DFT results

Formula; Method; Remark; Result
SiON glass (36.8 at.% Si, 42.3 at.% O and 20.9 at.% N); a learned potential; -; "mass per unit volume 2.571 g/cm^3; total atomic number density 77.29 atoms/nm³; mean cationic coordination number 3.997"
amorphous Fe50Ni30B20; r2SCAN; a learned potential made the glass; "density (d) 7.704 g/cm^3; average atomic coordination 12.1; average bond distance 2.444 Å; formation energy per atom -0.00509 eV atom⁻¹"
amorphous Ta57Bi43 oxide; r2SCAN+rVV10; a learned potential made the glass; "density (d) 8.286 g/cm^3; modulus of elasticity in tension 69.7 GPa; mean cationic coordination number ⟨CN⟩ 5.78; average bond distance 2.132 Å; formation energy per atom -2.46 eV atom⁻¹"
indium silicon zinc oxide glass (In0.52Si0.3Zn0.18O1.56); r2SCAN+rVV10; a learned potential made the glass; "density (d) 5.237 g/cm^3; modulus of elasticity in tension 90.9 GPa; mean cationic coordination number ⟨CN⟩ 4.85; average bond distance 1.995 Å; formation energy per atom -2.15 eV atom⁻¹"
hafnium aluminum yttrium lanthanum oxide glass (Hf0.51Al0.2Y0.15La0.14O1.755); r2SCAN+rVV10; a learned potential made the glass; "density (d) 7.302 g/cm^3; modulus of elasticity in tension 132 GPa; mean cationic coordination number ⟨CN⟩ 6.16; average bond distance 2.167 Å; formation energy per atom -3.68 eV atom⁻¹"
SiBON glass (27.1 at.% Si, 10.5 at.% B, 47.4 at.% O and 15 at.% N); r2SCAN+rVV10; a learned potential made the glass; "density (d) 2.188 g/cm^3; modulus of elasticity in tension 73.3 GPa; mean cationic coordination number ⟨CN⟩ 3.66; average bond distance 1.596 Å; formation energy per atom -2.33 eV atom⁻¹"
aluminum strontium silicon oxide glass (Al0.64Sr0.27Si0.09O1.41); r2SCAN+rVV10; a learned potential made the glass; "density (d) 3.376 g/cm^3; modulus of elasticity in tension 90.4 GPa; mean cationic coordination number ⟨CN⟩ 4.98; average bond distance 2.094 Å; formation energy per atom -3.24 eV atom⁻¹"
IGTO glass (Sn:Ga:In = 65:29:6); r2SCAN+rVV10; a learned potential made the glass; "density (d) 6.396 g/cm^3; modulus of elasticity in tension 138 GPa; mean cationic coordination number ⟨CN⟩ 5.60; average bond distance 2.037 Å; formation energy per atom -1.82 eV atom⁻¹"
SiSrAlZrON glass (12 at.% Si, 11.1 at.% Sr, 9.9 at.% Al, 9.9 at.% Zr, 32 at.% O and 25.1 at.% N); r2SCAN+rVV10; a learned potential made the glass; "density (d) 4.006 g/cm^3; modulus of elasticity in tension 104 GPa; mean cationic coordination number ⟨CN⟩ 5.03; average bond distance 2.149 Å; formation energy per atom -2.41 eV atom⁻¹"
Se-Ge-As glass (21 at.% Ge and 13 at.% As, balance Se); r2SCAN+rVV10; a learned potential made the glass; "density (d) 4.166 g/cm^3; modulus of elasticity in tension 13.8 GPa; average atomic coordination 2.55; average bond distance 2.394 Å; formation energy per atom -0.144 eV atom⁻¹"
hafnium tantalum zirconium lead oxide glass (Hf0.61Ta0.17Zr0.17Pb0.05O2.035); r2SCAN+rVV10; a learned potential made the glass; "density (d) 8.449 g/cm^3; modulus of elasticity in tension 126 GPa; mean cationic coordination number ⟨CN⟩ 6.30; average bond distance 2.110 Å; formation energy per atom -3.50 eV atom⁻¹"
HfAlZrON glass (16.1 at.% Hf, 14.1 at.% Al, 10.1 at.% Zr, 31.6 at.% O and 28 at.% N); r2SCAN+rVV10; a learned potential made the glass; "density (d) 6.790 g/cm^3; modulus of elasticity in tension 161 GPa; mean cationic coordination number ⟨CN⟩ 5.23; average bond distance 2.055 Å; formation energy per atom -2.56 eV atom⁻¹"
tin indium tungsten zinc oxide glass (Sn0.68In0.18W0.08Zn0.06O1.93); r2SCAN+rVV10; a learned potential made the glass; "density (d) 6.662 g/cm^3; modulus of elasticity in tension 114 GPa; mean cationic coordination number ⟨CN⟩ 5.75; average bond distance 2.071 Å; formation energy per atom -1.79 eV atom⁻¹"
amorphous Zr73Y27 oxynitride with 8% N; r2SCAN+rVV10; a learned potential made the glass; "density (d) 5.263 g/cm^3; modulus of elasticity in tension 124 GPa; mean cationic coordination number ⟨CN⟩ 6.25; average bond distance 2.178 Å; formation energy per atom -3.52 eV atom⁻¹"
amorphous Si77Mg23 oxynitride with 32% N; r2SCAN+rVV10; a learned potential made the glass; "density (d) 2.771 g/cm^3; modulus of elasticity in tension 125 GPa; mean cationic coordination number ⟨CN⟩ 4.16; average bond distance 1.775 Å; formation energy per atom -2.31 eV atom⁻¹"
amorphous Zn77Si23 oxide; r2SCAN+rVV10; a learned potential made the glass; "density (d) 4.613 g/cm^3; modulus of elasticity in tension 83.1 GPa; mean cationic coordination number ⟨CN⟩ 4.11; average bond distance 1.903 Å; formation energy per atom -1.99 eV atom⁻¹"
SiAlON glass (29.6 at.% Si, 7.9 at.% Al, 45.7 at.% O and 16.9 at.% N); r2SCAN+rVV10; a learned potential made the glass; "density (d) 2.556 g/cm^3; modulus of elasticity in tension 114 GPa; mean cationic coordination number ⟨CN⟩ 4.03; average bond distance 1.690 Å; formation energy per atom -2.40 eV atom⁻¹"
Te-S-Ag-Ge glass (20 at.% S, 15 at.% Ag and 9 at.% Ge, balance Te); r2SCAN+rVV10; a learned potential made the glass; "density (d) 5.629 g/cm^3; modulus of elasticity in tension 26.0 GPa; average atomic coordination 3.20; average bond distance 2.710 Å; formation energy per atom 0.0101 eV atom⁻¹"
Se-Ge-In glass (16 at.% Ge and 12 at.% In, balance Se); r2SCAN+rVV10; a learned potential made the glass; "density (d) 4.593 g/cm^3; modulus of elasticity in tension 18.7 GPa; average atomic coordination 2.76; average bond distance 2.486 Å; formation energy per atom -0.248 eV atom⁻¹"
amorphous B59Si41 oxynitride with 11% N; r2SCAN+rVV10; a learned potential made the glass; "density (d) 2.071 g/cm^3; modulus of elasticity in tension 48.4 GPa; mean cationic coordination number ⟨CN⟩ 3.38; average bond distance 1.504 Å; formation energy per atom -2.48 eV atom⁻¹"
hafnium strontium aluminum oxide glass (Hf0.58Sr0.3Al0.12O1.64); r2SCAN+rVV10; a learned potential made the glass; "density (d) 7.199 g/cm^3; modulus of elasticity in tension 108 GPa; mean cationic coordination number ⟨CN⟩ 6.09; average bond distance 2.229 Å; formation energy per atom -3.57 eV atom⁻¹"
amorphous Ge22Ag6Te49Se23; r2SCAN+rVV10; a learned potential made the glass; "density (d) 5.412 g/cm^3; modulus of elasticity in tension 21.3 GPa; average atomic coordination 2.84; average bond distance 2.648 Å; formation energy per atom -0.00561 eV atom⁻¹"
indium zinc silicon oxide glass (In0.57Zn0.38Si0.05O1.335); r2SCAN+rVV10; a learned potential made the glass; "density (d) 6.310 g/cm^3; modulus of elasticity in tension 104 GPa; mean cationic coordination number ⟨CN⟩ 5.01; average bond distance 2.081 Å; formation energy per atom -1.77 eV atom⁻¹"
aluminum boron silicon yttrium oxide glass (Al0.37B0.33Si0.22Y0.08O1.61); r2SCAN+rVV10; a learned potential made the glass; "density (d) 2.715 g/cm^3; modulus of elasticity in tension 76.6 GPa; mean cationic coordination number ⟨CN⟩ 4.04; average bond distance 1.723 Å; formation energy per atom -2.98 eV atom⁻¹"